1. As2Ga3N [P3m1, No. 156], pressure: 1.5 GPa: HSE06 computed band gap 0.00 eV